Task: estimate the HSE06 on r2SCAN geometries result for a Zn atom (bonded to 3 O and 1 H; to 4 O without the defect; 1.71 Å from the defect) at an O vacancy holding two H (charge 0; as two H on metals; the missing O was bonded to 1 In, 1 Ga and 2 Zn; nearest metals Ga at 1.9 Å, Zn at 2.2 Å, In at 2.4 Å, Zn at 2.5 Å and Ga at 3.5 Å) in a-InGaZnO₄ (cooling rate 3 K/ps) (remark: such values missed their lab check; a learned potential made the glass).
Answer: zinc-67 quadrupolar coupling C_Q 12.8 MHz